Computed values

## low-density amorphous InGaZnO4 (5.24 g/cm³), In atom (neighbours O at 2.08, 2.10, 2.21, 2.23, 2.29 and 2.63 Å; nearest metal Zn at 2.89 Å), melt-quench model no. 1, without defects
HSE06 ΔSCF on r²SCAN geometries results
remark: not checked against measurements; a learned potential made the glass
In 3d core-level shift (CLS) from the mean In binding energy in the pristine film: 0.50 eV